| Formula | Space group | Functional | Average DOS within approximately ±0.4 eV of the Fermi level [states/eV per atom] |
|---|---|---|---|
| ordered In<sub>0.6</sub>Al<sub>0.4</sub>As | C2/m, No. 12 | BEEF-vdW | 0.468 |